compound, system, theory, remark, segregation energy from the film's middle (negative if favorable) [eV per Zr]
unsupported 6-cation-layer HfO2 (101) slab cleaved from the tetragonal P42/nmc phase, "indexed on a 3.6 × 3.6 × 5.2 Å cell, bare, doped with 1 Zr for Hf per 45 Å² cell, dopants in the second cation layer", r²SCAN+rVV10, this method missed its lab check; the doped film is only metastable; the doped film is only metastable with the dopants in the middle, 0.008